HfZr2Ru3 [P4/mmm] by r2SCAN meta-GGA → N(E) within ~0.2 eV of EF 0.238 states/eV per atom
Ba2Cu3S5 [Cmmm] by GGA-PBEsol → N(E) within ~0.2 eV of EF 0.331 states/eV per atom
B1 cadmium(II) selenide, +2.4% biaxial strain in the (110) plane by r2SCAN meta-GGA → N(E) within ~0.2 eV of EF 0.114 states/eV per atom, strain energy per atom 9.462 meV per atom, average in-plane stress (σxx + σyy)/2 (tensile > 0) 2.676 GPa
fluorite-type CuAl2 by DFT-LDA → N(E) within ~0.2 eV of EF 0.276 states/eV per atom, mean Fermi velocity ⟨vF⟩ 11.43 10⁵ m/s, relative total energy (I4/mcm phase taken as zero) -26.75 meV per atom